HSE06 run on monoclinic HfO2, S_O–Cu_i, charge 0, spin 1/2, on the O site with 3 Hf at a mean 2.08 Å, about C1 symmetry, nucleus: O with 4 Hf at 2.10 to 2.26 Å and 1 Cu at 2.31 Å, 2.31 Å from the atom with the most spin (remark: this charge is never the stable one) finished: a_iso(¹⁷O) = -54.9 MHz, ¹⁷O anisotropic HFCC A_aniso (A∥ = A_iso + 2A_aniso) = -10.5 MHz, ¹⁷O quadrupolar coupling constant CQ = 1.33 MHz, EFG asymmetry (Vxx − Vyy)/Vzz = 0.14, site spin magnetisation (Voronoi-cell integration) = 0.079 electrons, atomic s spin population ρs (PAW sphere) = 0.006 electrons
HSE06 run on sapphire (Al2O3), Hf_Al–Zn_Al, charge +1, spin 1/2, about C1 symmetry, nucleus: O with 4 Al at 1.86 to 1.99 Å, 2.4 Å from the atom with the most spin (remark: HSE06, which gave the structure, may spread the hole too far) finished: a_iso(¹⁷O) = -12.1 MHz, ¹⁷O anisotropic HFCC A_aniso (A∥ = A_iso + 2A_aniso) = -15.1 MHz, ¹⁷O quadrupolar coupling constant CQ = 2.74 MHz, EFG asymmetry (Vxx − Vyy)/Vzz = 0.40, site spin magnetisation (Voronoi-cell integration) = 0.087 electrons, atomic s spin population ρs (PAW sphere) = 0.002 electrons